DFT results

Crystal, Symmetry, System, Method, Remark, Substitution energy [eV]
orthorhombic Sr2Au4AgGa3, C222, "Sn dopant on a Ga site (SnGa) (4-fold site), 1 in 9", PBEsol, -, -0.3
tetragonal digallium pentatelluride, I4/m, "Mn dopant on a Te site (MnTe) (4-fold site), 1 in 20", r2SCAN+rVV10, -, -0.3
NiSi2, Fm-3m, "Pt substituting for Si, 1 in 32", optB88-vdW, doubtful: it includes the strain energy of another functional's geometry, -1.6
V2GaC MAX phase, -, "Ag dopant on a Ga site (Ag_Ga), 1 in 8", r²SCAN, -, 1.3
CoGa4Al, I4/mcm, "Pb substituting for Al, 1 in 4", r2SCAN+SOC, doubtful: it includes the strain energy of another functional's geometry, 1.7
alpha-plumbic oxide, Pbcn, "Al dopant on a Pb site (AlPb), 1 in 8", LDA, doubtful: it includes the strain energy of another functional's geometry, -3.5
tetragonal magnesium dicarbide, P42/mnm, "Mo dopant on a Mg site (MoMg), 1 in 16", LDA, doubtful: it includes the strain energy of another functional's geometry, 1.9
orthorhombic CsFeF4, Pbcm, "Ba dopant on a Cs site (BaCs), 1 in 4", r²SCAN, not the ground state; doubtful: it includes the strain energy of another functional's geometry, -3.2
rhombohedral Rb4PbBr6, R-3c, "Ga dopant on a Pb site (GaPb), 1 in 4", r2SCAN+rVV10, -, 1.4
tetragonal zirconium(IV) oxide, -, "Te dopant on a Zr site (TeZr), 1 in 8", optB88-vdW, doubtful: it includes the strain energy of another functional's geometry, 9.0
trigonal HfZr3C2, P-3m1, "P dopant on a C site (PC) (next to 6 Zr), 1 in 12", r²SCAN, -, -0.2
SrIrZn2, R3m, "Ba substituting for Sr, 1 in 8", HSE06, -, 0.0
trigonal CsRbCd2Sb2, P-3m1, "Ge dopant on a Sb site (GeSb), 1 in 8", PBEsol, -, 1.3
fluorite-type CoSi2, Fm-3m, "Mg substituting for Si, 1 in 16", PBEsol, -, 1.6
TiPt12Sn3, P4/mmm, "Ga substituting for Sn (site 1 of 2), 1 in 6", PET-OMat-S (machine-learned potential), -, -0.3
orthorhombic CoGa2, Fddd, "Fe dopant on a Co site (FeCo), 1 in 12", MACE-MPA-0 (machine-learned potential), -, 0.2
Cr5BSi3, P63/mcm, "Nb substituting for Cr (8-fold site), 1 in 20", SevenNet-0 (machine-learned potential), -, 0.0
Hf3Ge, P1, "Ga substituting for Ge, 1 in 8", PBEsol, -, 0.9
cubic Ca2PtAu, Fm-3m, "Y dopant on a Ca site (YCa), 1 in 16", MS0, doubtful: it includes the strain energy of another functional's geometry, -0.7
stannite Cu2CdSnTe4, -, "I dopant on a Te site (ITe), 1 in 16", r2SCAN+D3(BJ)-ATM, -, 0.3
Cu3Au-type TiPt3, -, "Mo dopant on a Pt site (MoPt), 1 in 24", PBEsol, doubtful, 0.7
wurtzite-stannite Ag2ZnGeS4, -, "Sb dopant on a Zn site (SbZn), 1 in 4", r2SCAN+SOC, doubtful: it includes the strain energy of another functional's geometry, 2.9
β-CaB2H8, P42/m, "Mg dopant on a Ca site (MgCa), 1 in 4", r2SCAN+D3(BJ)-ATM, doubtful: it includes the strain energy of another functional's geometry, 2.2
2H-tantalum(IV) selenide, -, "Hf dopant on a Ta site (HfTa), 1 in 8", PET-OMAD-S (machine-learned potential), doubtful: it includes the strain energy of another functional's geometry, -0.6